*HN(CH3)2 → *CH3NHCH2 + *H over Ru(0001)
functional: harmonic transition-state theory on RPBE//rev-vdW-DF2
log10 k_fwd (s⁻¹) at 200 °C: 5.5
log10 k_fwd (s⁻¹) at 300 °C: 6.7
log10 k_fwd (s⁻¹) at 400 °C: 7.6
log10 of the reverse rate coefficient in s⁻¹ per surface site at 300 °C, for unit coverages of the reacting species: 5.5
reactive sticking coefficient at 300 °C (log10): -7.1

dissociation of adsorbed BH into B* and H* on Mo(110) at a B precoverage of 23.2 nm⁻², 1.12 nm² cell
functional: harmonic transition-state theory on optB88-vdW//rev-vdW-DF2
remark: the same calculation in rev-vdW-DF2 missed its lab check on clean surfaces' barriers
log10 k_fwd (s⁻¹) at 200 °C: 12.2
log10 k_fwd (s⁻¹) at 300 °C: 12.3
log10 k_fwd (s⁻¹) at 400 °C: 12.4
log10 of the reverse rate coefficient in s⁻¹ per surface site at 300 °C, for unit coverages of the reacting species: 8.9